First-principles data

formula; space group; theory; magnetic polarization J [T]; spin polarization P at the Fermi energy [%]
Na3PaNp2Te6; C2/m; r2SCAN+rVV10; 0.30; 100
VSn; P6/mmm; r²SCAN; 0.12; -12